- NiO₄Pt (P2/m): rev-vdW-DF2 unit-cell edge length a 4.219 Å, b 2.992 Å, c 5.169 Å, density 8.085 g/cc, average nearest-neighbour interatomic distance 1.926 Å, interaxial angle β in the conventional cell 90.36 °